Compound & Space group & Method & Remark & Enthalpy of mixing ΔH_mix from the Pnma end members ZrMoSi and ZrMoGe [meV atom⁻¹] \\
\hline
Zr4Mo4Si3Ge & Pm & HSE & doubtful: it includes the strain energy of another functional's geometry & -0.401 \\